Calculated properties

Crystal  Space group  System  Theory  Remark  Result
V19S36  P1  -  r2SCAN  -  E_hull (compound itself excluded from the hull) 24 meV/atom
Cu2MgGeSe4  Pmn21  -  r2SCAN+rVV10  -  mass per unit volume 5.02 g cm⁻³; E_hull (compound itself excluded from the hull) 27 meV/atom; cohesive energy E_c 3.68 eV/atom
ReCl3 (rhenium trichloride)  R-3m  -  r2SCAN+rVV10  -  G 9 GPa; tensile modulus 22 GPa
NaN4  I41/amd  -  r2SCAN+rVV10  -  formation energy -0.13 eV/atom
Sc4Pt12B  Im-3m  -  r2SCAN  -  mass per unit volume 16.06 g cm⁻³; E_hull (compound itself excluded from the hull) -50 meV/atom; cohesive energy E_c 6.44 eV/atom; density of states at the Fermi energy 0.31 per eV per atom
CuHg2GaS4  I-4  -  HSE06  -  magnetic moment 0.00 μB per atom
Mg7Pt23Au4  Cmmm  (010) surface  r2SCAN  -  E_vac − E_F 5.47 eV
Ba7Cu2Bi(110) slab  Cmc21  -  RPBE  relaxed again to a volume 10% larger than its try's  hydrogen adsorption energy calculated with the RPBE functional -0.50 eV; E_ads of NH (RPBE) -0.67 eV; RPBE ΔΔE_ads (H − NH) 0.17 eV
Hf3Si2C  Cmmm  -  r2SCAN  -  formation energy -0.78 eV/atom
Al3O3(PO4)  R3m  -  HSE06  -  theoretical E_g^dir 7.49 eV
BaCu3Si  Pmma  (102) surface  r2SCAN  -  γ_surf 0.82 J m⁻²
AgCuI2  I-42d  (103) surface  r2SCAN+rVV10  perhaps lowered by a distortion  γ_surf 0.27 J m⁻²
CaMgAlPN4  P31  -  r2SCAN, harmonic  -  minimum optical phonon frequency at q = 0 (r2SCAN, imaginary given as negative) 117 cm^-1; ω_max(Γ) (r2SCAN, no LO-TO splitting) 1016 cm^-1; lowest cell-doubling phonon frequency (r2SCAN, negative if imaginary) 68 cm^-1; largest-magnitude imaginary frequency in the r2SCAN phonon spectrum (shown as negative, 0 if none) 0 cm^-1; phonon cutoff frequency from r2SCAN 1038 cm^-1; average phonon frequency (r2SCAN) 491 cm^-1
Y2Zr5O12S  P21/m  -  HSE06  -  theoretical E_g^dir 4.60 eV
RbTaMoSe2S2  Pmm2  -  GLLB-SC  -  theoretical GLLB-SC direct–fundamental gap difference 0.08 eV
TiMnCoNiSb2  R3m  -  r2SCAN  -  theoretical energy band gap 0.00 eV
Ti3Os5Ge2  R-3m  (0001) surface  r2SCAN  may be polar  γ_surf 2.83 J m⁻²
Ca4SiTe2  I-42d  -  r2SCAN  -  volume 29.2 Å3/atom
BaSc2Se4  Cmcm  -  r2SCAN  -  average surface energy γ_avg of the Wulff particle 0.46 J m⁻²; fractional area of the dominant set of symmetry-equivalent faces on the Wulff polyhedron 49 %; flatness of the crystal's equilibrium form 1.16; elongation of the crystal's equilibrium form 1.3; sphericity Ψ of the equilibrium particle shape 0.88; 5 nm particle formation energy -1.987 eV/atom
Au2Zn(0001) slab  P-3m1  -  r2SCAN  -  E_vac − E_F 4.71 eV
W2NiRu(101) slab  Pmmn  no spin  r2SCAN  -  E_vac − E_F 4.37 eV
ZnBe2O3  Fdd2  -  HSE06  -  formation energy -2.34 eV/atom
Fe2Co(01-12) slab  P-3m1  -  r2SCAN  -  E_vac − E_F 4.88 eV
Ag2CuTaS4  P-42m  -  r2SCAN  -  formation energy -0.64 eV/atom